Simulation summary

| compound | symmetry | system | measured | theory | result |
|---|---|---|---|---|---|
| RbNi2P4 | I4/mmm | (110) surface, no spin | - | DFT-PBEsol | work function φ 3.2 eV |
| alpha-Al2O3 | R-3c | - | size of the birefringence 0.008 (sapphire, single crystal, at 1053 nm), refractive index 1.76 (sapphire, birefringent) | r2SCAN, of the electrons alone, at long wavelengths | refractive index anisotropy (Δn) 0.009; real part of the refractive index 1.749 |
| Cd<sub>3</sub>InSbTe<sub>3</sub> | R3m | - | - | r2SCAN+rVV10 | mass density 5.71 g/cm^3; E<sub>compound</sub> − E<sub>competing</sub> phases 44 meV/atom; E<sub>coh</sub> 2.51 eV/atom |
| Sc<sub>2</sub>HfSiO<sub>4</sub>(AsO<sub>4</sub>)<sub>2</sub>(011) surface | Imma | - | - | DFT-r2SCAN | surface energy σ 0.9 J/m2 |
| Cs<sub>2</sub>Cd<sub>3</sub>S<sub>4</sub>(143) surface | Ibam | - | - | DFT-r2SCAN | surface energy σ 0.3 J/m2 |
| Fe<sub>8</sub>AuAl | Pmma | - | - | DFT-r2SCAN | magnetization M 2.1 μB per atom |
| LiMgAlSi3As6 | P21 | - | - | HSEsol | calculated minimum direct band gap 1.63 eV; bandgap calculated with spin–orbit coupling (SOC) 1.58 eV; mass density 3.76 g/cm^3; E<sub>compound</sub> − E<sub>competing</sub> phases 24 meV/atom |
| Ca4H5(NH)(NH2) | Cm | - | - | DFT-r2SCAN | calculated bandgap 1.8 eV |